Computed values

1. PbSi₅N₈ (F4̄3m, no. 216): HSE06 calculated bandgap energy 3.7 eV
2. K₂SbNbO₆ (P4/mmm, no. 123), -0.8% isotropic strain within the (001) plane: PBEsol calculated bandgap energy 0.7 eV